{"compound": "hexagonal Ni3YSi2", "space_group": "P6/mmm", "method": "DFT (r2SCAN)", "C11 [GPa]": 246, "C12 [GPa]": 99.0, "C13 [GPa]": 122, "C33 [GPa]": 326, "C44 [GPa]": 96.4}
{"compound": "tetragonal Sn4TaTi", "space_group": "I4/mcm", "method": "DFT (r2SCAN)", "C11 [GPa]": 148, "C12 [GPa]": 56.8, "C13 [GPa]": 71.6, "C33 [GPa]": 184, "C44 [GPa]": 40.7, "C66 [GPa]": 61.2}
{"compound": "spinel Cr2CuTe4", "method": "r2SCAN+rVV10", "C11 [GPa]": 98.7, "C12 [GPa]": 48.4, "C44 [GPa]": 21.2}
{"compound": "orthorhombic Ga3Co3V2", "space_group": "Immm", "method": "DFT (r2SCAN)", "C44 [GPa]": 84.6, "C55 [GPa]": 131, "C66 [GPa]": 100}